## AgCu2NbSe4 in P-42m
r2SCAN+rVV10 results
u_rms,∥c(Se, 298 K): 0.117 Å
root-mean-square displacement of selenium perpendicular to the c axis at 298 K: 0.110 Å

## trigonal LaCaNaH6 in P3
DFT (r2SCAN) results
u_rms,∥c(Na, 298 K): 0.345 Å
root-mean-square displacement of sodium perpendicular to the c axis at 298 K: 0.126 Å
u_rms,∥c(Ca, 298 K): 0.100 Å
root-mean-square displacement of calcium perpendicular to the c axis at 298 K: 0.094 Å
u_rms,∥c(La, 298 K): 0.068 Å
root-mean-square displacement of lanthanum perpendicular to the c axis at 298 K: 0.092 Å

## orthorhombic Bi2Ir2NbSc in Pmn21
DFT (r2SCAN) results
rms displacement of Ir along the a axis at 298 K: 0.066 Å
√⟨u_b²⟩ of Ir at 298 K: 0.066 Å
u_rms,∥c(Ir, 298 K): 0.065 Å
rms displacement of Bi along the a axis at 298 K: 0.067 Å
√⟨u_b²⟩ of Bi at 298 K: 0.068 Å
u_rms,∥c(Bi, 298 K): 0.066 Å

## trigonal Y6BaSi3B6O24F2 in P3m1
DFT (r2SCAN) results
u_rms,∥c(B, 298 K): 0.065 Å
root-mean-square displacement of boron perpendicular to the c axis at 298 K: 0.066 Å
u_rms,∥c(O, 298 K): 0.076 Å
root-mean-square displacement of oxygen perpendicular to the c axis at 298 K: 0.077 Å
u_rms,∥c(F, 298 K): 0.084 Å
root-mean-square displacement of fluorine perpendicular to the c axis at 298 K: 0.093 Å